Simulation summary

[MACE-MPA-0 (machine-learned potential)] Hf2VRu (P4/mmm): Voigt–Reuss–Hill shear modulus = 64.42 GPa, modulus of elasticity (Hill average) = 168.2 GPa, C11 = 254.3 GPa, C12 = 83.36 GPa, C13 = 91.98 GPa, C33 = 257.2 GPa
[r2SCAN meta-GGA] Ba2HfPbO6 (I4/m) (remark: doubtful: it includes the strain energy of another functional's geometry): ΔHf = -2.8 eV/atom
[vdW-DF2] Sr₂ZnWS₆ (Fm-3m, No. 225): density of states N(E) averaged over approximately EF ± 0.2 eV = 0.267 states/eV per atom
[DFT (PBEsol)] Fe₂CoNi (P4mm, No. 99): ΔHf = 0.0 eV/atom
[GFN1-xTB (tight binding)] AlB₃N₄ (Pmm2, No. 25), under 1 GPa: V/N = 11 Å³/atom
[DFT (PBEsol)] vacancy-ordered double perovskite Rb₂PtCl₆ (Fm-3m, No. 225): static k value = 6
[PW91] Zr3TiN2 (Amm2): density of states N(E) averaged over approximately EF ± 0.4 eV = 0.538 states/eV per atom
[PBE+D3(BJ)] Cd2SnZnO4 (Pm), -2.4% biaxial strain in the (001) plane (remark: doubtful: the gap is so narrow that the bands may be inverted): harmonic mean of the directional hole effective masses = 0.559 mₑ